As measured, I2O5 (P21/c) has a density of 4.98 g/cm³ (298 K). With r2SCAN+D4, we obtain for I2O5 (space group P21, #4) a calculated density of 5.10 g/cm³ and an energy above the convex hull of competing phases of 39 meV/atom.
With r²SCAN, we obtain for CsCuO (space group Cmcm, #63) a calculated density of 4.51 g/cm³, an energy above the convex hull of competing phases of -57 meV/atom and an E_coh per atom of 3.54 eV per atom.
Calculations on C3FHf2Ta3 (space group P-3m1, #164) with r2SCAN+rVV10 yield a calculated density of 13.30 g/cm³, an energy above the convex hull of competing phases of 58 meV/atom, an E_coh per atom of 8.19 eV per atom and a DOS at EF of 0.32 per eV per atom.
With r²SCAN, we obtain for CsCu2H3 (space group Cmcm, #63) a calculated density of 4.20 g/cm³, an energy above the convex hull of competing phases of 5 meV/atom and an E_coh per atom of 2.68 eV per atom.
With r²SCAN, we obtain for F6MgPb2 (space group I4/mmm, #139) a calculated density of 7.59 g/cm³, an energy above the convex hull of competing phases of 7 meV/atom and an E_coh per atom of 4.38 eV per atom.
Calculations on IrLi2Si3 (space group P63/mmc, #194) with r²SCAN yield a calculated density of 5.70 g/cm³, an E_coh per atom of 4.56 eV per atom and a DOS at EF of 0.24 per eV per atom.
Calculations on Gd2CF2 (space group P-3m1) with r2SCAN+rVV10 yield a calculated density of 7.93 g/cm³, an energy above the convex hull of competing phases of -74 meV/atom and an E_coh per atom of 6.24 eV per atom.
Calculations on Co5Ga4Nb4Ni2 (space group I-42m, #121) with r²SCAN yield a calculated density of 8.66 g/cm³, an energy above the convex hull of competing phases of 42 meV/atom, an E_coh per atom of 4.99 eV per atom and a DOS at EF of 0.25 per eV per atom.
Calculations on Ba3Cd2O3Se2 (space group R3m, #160) with r2SCAN+rVV10 yield a calculated density of 5.77 g/cm³ and an E_coh per atom of 4.38 eV per atom.
Calculations on Cs2FeO5P (space group Cc, #9) with r2SCAN+U yield a calculated density of 3.97 g/cm³ and an energy above the convex hull of competing phases of 4 meV/atom.
With r²SCAN, we obtain for AcKO8S2 (space group P-42m, #111) a calculated density of 4.18 g/cm³, an energy above the convex hull of competing phases of 49 meV/atom and an E_coh per atom of 5.00 eV per atom.
As measured, LiCl(H2O) (phase not stated) has a density of 1.78 g/cm³ (298 K). Calculations on LiCl·H2O (space group Pmma) with r2SCAN+D4 yield a calculated density of 1.82 g/cm³ and an energy above the convex hull of competing phases of 7 meV/atom.
Calculations on InTe2Y (space group R-3m, #166) with r2SCAN+rVV10 yield a calculated density of 5.73 g/cm³, an energy above the convex hull of competing phases of 19 meV/atom, an E_coh per atom of 4.14 eV per atom and a DOS at EF of 0.02 per eV per atom.
With GGA-PBE, we obtain for Cs2NaYCl6 (space group Fm-3m) a calculated density of 3.03 g/cm³, an energy above the convex hull of competing phases of -19 meV/atom and an E_coh per atom of 3.72 eV per atom.
With r2SCAN+rVV10, we obtain for Na2O2·2H2O (space group C2/m, #12) a calculated density of 2.23 g/cm³ and an E_coh per atom of 3.48 eV per atom.
With r2SCAN+rVV10, we obtain for AuCsI2 (space group I-42m, #121) a calculated density of 5.63 g/cm³, an energy above the convex hull of competing phases of 63 meV/atom and an E_coh per atom of 2.77 eV per atom.
Calculations on YUB8 (space group Cmmm) with GGA-PBE yield a calculated density of 6.87 g/cm³, an energy above the convex hull of competing phases of 22 meV/atom, an E_coh per atom of 6.58 eV per atom and a DOS at EF of 0.53 per eV per atom.
With r²SCAN, we obtain for Ruddlesden–Popper La2Na2O10Ti3 a calculated density of 4.94 g/cm³, an energy above the convex hull of competing phases of 3 meV/atom and an E_coh per atom of 6.38 eV per atom.
In experiments on F4Li2Ni (inverse spinel, Fd-3m), the density is 3.44 g/cm³. With r²SCAN, we obtain for F4Li2Ni (space group P1, #1) a calculated density of 3.51 g/cm³, an energy above the convex hull of competing phases of 29 meV/atom and an E_coh per atom of 4.37 eV per atom.
Calculations on MoO4Si (space group I41/amd, #141) (spin polarisation off) with r²SCAN yield a calculated density of 5.04 g/cm³, an E_coh per atom of 5.79 eV per atom and a DOS at EF of 0.42 per eV per atom.
With r²SCAN, we obtain for Be2FeH6 (space group Fm-3m, #225) a calculated density of 2.84 g/cm³ and an E_coh per atom of 2.78 eV per atom.
With r²SCAN, we obtain for cubic antiperovskite Ca3NPb a calculated density of 4.81 g/cm³, an E_coh per atom of 3.70 eV per atom and a DOS at EF of 0.55 per eV per atom.
Experimentally, Al2O7Si2 (metakaolinite) has a density of 2.6 g/cm³ (298 K). With r²SCAN, we obtain for Al2O7Si2 (space group P-1, #2) a calculated density of 3.22 g/cm³, an energy above the convex hull of competing phases of 35 meV/atom and an E_coh per atom of 6.43 eV per atom.
With r2SCAN+U, we obtain for CrLiO4Tc (space group C2221, #20) a calculated density of 5.02 g/cm³ and an energy above the convex hull of competing phases of 1 meV/atom.
With r²SCAN, we obtain for B2F8KRb (space group R-3m, #166) a calculated density of 2.86 g/cm³, an energy above the convex hull of competing phases of 8 meV/atom and an E_coh per atom of 5.00 eV per atom.
Experiment gives Ag2HgS4Sn (orthorhombic) a density of 5.774 g/cm³ (calculated from lattice parameters, X-ray). With r2SCAN+rVV10, we obtain for wurtzite-stannite Ag2HgS4Sn a calculated density of 5.67 g/cm³, an energy above the convex hull of competing phases of 17 meV/atom and an E_coh per atom of 3.15 eV per atom.
With r2SCAN+rVV10, we obtain for TiPO3F3 (space group P-1) a calculated density of 2.94 g/cm³, an energy above the convex hull of competing phases of 16 meV/atom and an E_coh per atom of 5.53 eV per atom.
Calculations on Ag3As2K2Rb (space group R-3m, #166) with r2SCAN+rVV10 yield a calculated density of 4.83 g/cm³, an energy above the convex hull of competing phases of -15 meV/atom and an E_coh per atom of 2.72 eV per atom.
With r²SCAN, we obtain for Ni3O9Sr4 (space group P-6, #174) a calculated density of 5.34 g/cm³ and an E_coh per atom of 4.95 eV per atom.
With r²SCAN, we obtain for LiS2Sc (space group P-3m1, #164) a calculated density of 2.67 g/cm³, an energy above the convex hull of competing phases of 28 meV/atom and an E_coh per atom of 4.87 eV per atom.
With r²SCAN, we obtain for CuF2Rb (space group Pa-3, #205) (spin polarisation off) a calculated density of 3.65 g/cm³ and an E_coh per atom of 3.61 eV per atom.
Calculations on PdSeTa2 (space group C2/m, #12) with r²SCAN yield a calculated density of 13.13 g/cm³, an energy above the convex hull of competing phases of 218 meV/atom, an E_coh per atom of 5.98 eV per atom and a DOS at EF of 0.48 per eV per atom.